| formula | space group | method | bulk modulus [GPa] |
|---|---|---|---|
| Nb5BaK4O15 | P4/mmm | DFT-r2SCAN | 185 |